formula; method; result
single Rh-for-Nb substitution 3.3 Å under the terminating Si plane of NbSi2(10-12); rev-vdW-DF2; "height of Rh above the clean surface's top atoms -3.46 Å; displacement of Rh from the lattice site 0.20 Å; distance from Rh to the nearest Si 2.49 Å; Bader charge of Rh -0.78 e; largest displacement of a host atom 0.29 Å"
Rh_Mo in the first atomic plane of stepped Mo(321); rev-vdW-DF2; "height of Rh above the clean surface's top atoms -0.05 Å; displacement of Rh from the lattice site 0.06 Å; distance from Rh to the nearest Mo 2.55 Å; Bader charge of Rh -0.81 e; largest displacement of a host atom 0.07 Å"